Computed values

O vacancy with 2 Al in place of Hf and Zr beside it near the interface of orthorhombic Hf0.5Zr0.5O2(100) on amorphous SiO2, offset 0.3 Å from interface no. 1 toward the interior of the orthorhombic Hf0.5Zr0.5O2 / DFT-r2SCAN (remark: one site in one model; a metastable level in HSE06; the same calculation in HSE06 missed its lab check) / CTL (+2/+1) relative to the o-Hf0.5Zr0.5O2 VBM: 1.00 eV / CTL (+1/0) relative to the o-Hf0.5Zr0.5O2 VBM: 0.44 eV / CTL (-1/-2) relative to the o-Hf0.5Zr0.5O2 VBM: 2.59 eV